{"formula": "amorphous InGaZnO4 of low density (4.75 g/cm³)", "case": "O atom (bonded to 2 In and 1 Ga; 3.14 Å from the defect) at interstitial H (charge -1; as a hydroxyl; nearest metals Zn at 2.5 Å, In at 2.9 Å, Ga at 3.3 Å, Ga at 3.4 Å and Zn at 3.6 Å)", "xc": "r2SCAN", "remark": "such values missed their lab check; a learned potential made the glass; it may ionize in a larger cell; metals trap two of the electrons, and in HSE06 such forms are almost never as stable as charge +1", "C_Q(¹⁷O) [MHz]": 4.83, "asymmetry parameter η of the electric field gradient tensor": 0.15}